[DFT (r2SCAN)] In3IrNa (Cmmm, #65): V_zz(Na) = -0.72 ×10²¹ V/m², EFG asymmetry parameter η at the Na site = 0.70, magnitude of e²qQ/h at the Na site = 1.80 MHz, highest-frequency Na NQR line = 0.970 MHz
[r2SCAN+rVV10] Mg2SeTe (R3m, #160): V_zz(Te) = 6.52 ×10²¹ V/m², EFG asymmetry parameter η at the Te site = 0.00, V_zz(Se) = -3.58 ×10²¹ V/m², EFG asymmetry parameter η at the Se site = 0.00
[r2SCAN+rVV10] Ag2CaI6Sr (R-3, #148): V_zz(Ag) = 13.4 ×10²¹ V/m², EFG asymmetry parameter η at the Ag site = 0.00, V_zz(Sr) = 0.30 ×10²¹ V/m², EFG asymmetry parameter η at the Sr site = 0.00, magnitude of e²qQ/h at the Sr site = 2.21 MHz, highest-frequency Sr NQR line = 0.368 MHz
[r2SCAN+rVV10] BaLaAgS3 (Pnma): V_zz(La) = 3.83 ×10²¹ V/m², EFG asymmetry parameter η at the La site = 0.14, magnitude of e²qQ/h at the La site = 19.1 MHz, highest-frequency La NQR line = 4.08 MHz
[DFT (r2SCAN)] CaLaMgZn (P4mm): V_zz(Ca) = 0.11 ×10²¹ V/m², EFG asymmetry parameter η at the Ca site = 0.00, magnitude of e²qQ/h at the Ca site = 0.105 MHz, highest-frequency Ca NQR line = 0.023 MHz, V_zz(La) = -4.68 ×10²¹ V/m², EFG asymmetry parameter η at the La site = 0.00
[r2SCAN+rVV10] C36H34O2 (P-1, #2): V_zz(O) = 17.0 ×10²¹ V/m², EFG asymmetry parameter η at the O site = 0.71, magnitude of e²qQ/h at the O site = 10.6 MHz, highest-frequency O NQR line = 2.93 MHz
[DFT (r2SCAN)] Fe4Rh (I4/mmm, #139): V_zz(Rh) = 0.99 ×10²¹ V/m², EFG asymmetry parameter η at the Rh site = 0.00
[DFT (r2SCAN)] Mg6PdRh (I4/mmm, #139): V_zz(Rh) = 1.40 ×10²¹ V/m², EFG asymmetry parameter η at the Rh site = 0.00, V_zz(Pd) = 5.13 ×10²¹ V/m², EFG asymmetry parameter η at the Pd site = 0.00, magnitude of e²qQ/h at the Pd site = 81.9 MHz, highest-frequency Pd NQR line = 24.6 MHz
[r2SCAN+rVV10] AuCsPS2Se (C2/m, #12): V_zz(Cs) = 4.42 ×10²¹ V/m², EFG asymmetry parameter η at the Cs site = 0.93, magnitude of e²qQ/h at the Cs site = 0.367 MHz, highest-frequency Cs NQR line = 0.071 MHz, V_zz(P) = -1.70 ×10²¹ V/m², EFG asymmetry parameter η at the P site = 0.44
[r2SCAN+rVV10] Cl4F2TiTl2 (C2/m, #12): V_zz(Tl) = -3.43 ×10²¹ V/m², EFG asymmetry parameter η at the Tl site = 0.85, V_zz(Ti) = -9.85 ×10²¹ V/m², EFG asymmetry parameter η at the Ti site = 0.01, magnitude of e²qQ/h at the Ti site = 58.8 MHz, highest-frequency Ti NQR line = 12.6 MHz
[r2SCAN+rVV10] Cl7RuTl3 (Cm, #8): V_zz(Ru) = 18.0 ×10²¹ V/m², EFG asymmetry parameter η at the Ru site = 0.36, magnitude of e²qQ/h at the Ru site = 200 MHz, highest-frequency Ru NQR line = 58.6 MHz
[DFT (r2SCAN)] V2AuSn (I4/mmm): V_zz(V) = -1.15 ×10²¹ V/m², EFG asymmetry parameter η at the V site = 0.00, magnitude of e²qQ/h at the V site = 1.45 MHz, highest-frequency V NQR line = 0.311 MHz, V_zz(Sn) = -15.1 ×10²¹ V/m², EFG asymmetry parameter η at the Sn site = 0.00
[DFT (r2SCAN)] As4La3Ni2Rh2 (P-3m1, #164): V_zz(Ni) = 5.37 ×10²¹ V/m², EFG asymmetry parameter η at the Ni site = 0.00, magnitude of e²qQ/h at the Ni site = 21.0 MHz, highest-frequency Ni NQR line = 10.5 MHz
[DFT (r2SCAN)] MgPd2SrZn2 (P-3m1, #164): V_zz(Zn) = 4.41 ×10²¹ V/m², EFG asymmetry parameter η at the Zn site = 0.00, magnitude of e²qQ/h at the Zn site = 13.0 MHz, highest-frequency Zn NQR line = 3.90 MHz
[r2SCAN+rVV10] C8H20I4N2Pb (P21/c): V_zz(N) = 1.10 ×10²¹ V/m², EFG asymmetry parameter η at the N site = 0.47, magnitude of e²qQ/h at the N site = 0.543 MHz, highest-frequency N NQR line = 0.471 MHz, V_zz(Pb) = -8.74 ×10²¹ V/m², EFG asymmetry parameter η at the Pb site = 0.58
[DFT (r2SCAN)] AgPd4Se8 (F-43m): V_zz(Ag) = 0.00 ×10²¹ V/m²
[r2SCAN+rVV10] KTlCdGeTe4 (I222): V_zz(Cd) = -3.33 ×10²¹ V/m², EFG asymmetry parameter η at the Cd site = 0.03, V_zz(Ge) = 0.46 ×10²¹ V/m², EFG asymmetry parameter η at the Ge site = 0.56, magnitude of e²qQ/h at the Ge site = 2.16 MHz, highest-frequency Ge NQR line = 0.351 MHz
[r2SCAN+rVV10] TlHgNbBr6 (P-31c): V_zz(Tl) = 5.93 ×10²¹ V/m², EFG asymmetry parameter η at the Tl site = 0.00, V_zz(Nb) = 1.56 ×10²¹ V/m², EFG asymmetry parameter η at the Nb site = 0.00, magnitude of e²qQ/h at the Nb site = 12.1 MHz, highest-frequency Nb NQR line = 2.01 MHz
[r2SCAN+rVV10] FrGdS2 (R-3m, #166): V_zz(S) = -0.077 ×10²¹ V/m², EFG asymmetry parameter η at the S site = 0.15, magnitude of e²qQ/h at the S site = 0.130 MHz, highest-frequency S NQR line = 0.065 MHz
[DFT (r2SCAN)] Na3O8TcY3 (R-3m, #166): V_zz(Tc) = 2.20 ×10²¹ V/m², EFG asymmetry parameter η at the Tc site = 0.01, magnitude of e²qQ/h at the Tc site = 6.85 MHz, highest-frequency Tc NQR line = 1.14 MHz
[DFT (r2SCAN)] AgCrS2 (R3m, #160): V_zz(Ag) = -11.3 ×10²¹ V/m², EFG asymmetry parameter η at the Ag site = 0.00, V_zz(Cr) = 1.05 ×10²¹ V/m², EFG asymmetry parameter η at the Cr site = 0.00, magnitude of e²qQ/h at the Cr site = 3.83 MHz, highest-frequency Cr NQR line = 1.91 MHz
[DFT (r2SCAN)] ClH2Na3 (P-3m1, #164): V_zz(H) = -0.023 ×10²¹ V/m², EFG asymmetry parameter η at the H site = 0.00, magnitude of e²qQ/h at the H site = 0.0016 MHz, highest-frequency H NQR line = 0.0012 MHz, V_zz(Cl) = 3.66 ×10²¹ V/m², EFG asymmetry parameter η at the Cl site = 0.00
[r2SCAN+rVV10] KTl2CdCl5 (Immm): V_zz(Cd) = 0.83 ×10²¹ V/m², EFG asymmetry parameter η at the Cd site = 0.61
[DFT (r2SCAN)] YRhGe3 (P2/m): V_zz(Y) = 2.90 ×10²¹ V/m², EFG asymmetry parameter η at the Y site = 0.30, V_zz(Rh) = -5.01 ×10²¹ V/m², EFG asymmetry parameter η at the Rh site = 0.26